When CaPtP (P2₁3) is calculated with DFT (PBEsol), the volume is 19.7 Å³/atom. We ran PBEsol+DMFT on Cu3Au-type PtNi₃(311) (t_film = 4.3 Å) and found that its largest lasting moment of a d shell in the paramagnet is 0.700 μB, its largest instantaneous moment of a d shell is 1.070 μB and its mass enhancement of the quasiparticles is 3.078. When a sheet of InSb3STe5 (Cm) (2 layers) is calculated with HSE06+D3, the cleavage energy is 0.26 J/m2. We ran r2SCAN+SOC on the (11-20) surface of Hf4GaSnN2 (P-6m2) (6.4 Å film) and found that its density of states within about 0.2 eV of the Fermi level is 0.490 states/eV per atom. We ran M06-SX on Ga replacing Zn (Ga_Zn) (site 3 of 3) in Zn₃Mo₂O₉ (P2₁/m) (substituted fraction x = 1/6) and found that its calculated widest gap near the Fermi level is 3.507 eV, its calculated gap between filled and empty levels is 0.908 eV, its net spin moment of the cell is 0.998 μB and its largest spin moment on one atom is 0.735 μB. We ran r2SCAN meta-GGA on a neutral vacancy on the At sublattice (V_At) (site 1 of 4) in CdAt₃ (C2) (Cd-rich environment, 32 atoms per supercell) and found that its formation energy is 1.46 eV. When HfPd2Si2 (I4/mmm) is calculated with vdW-DF3-opt1, the density of states within about 0.2 eV of the Fermi level is 0.493 states/eV per atom. When a neutral vacancy on the Mg sublattice (V_Mg) (next to 4 Ga and 8 Mg) in Mg₆GaSn (P4/mmm) (relative to the pure elements, supercell of 32 atoms) is calculated with DFT (PBEsol), the formation energy is 0.63 eV.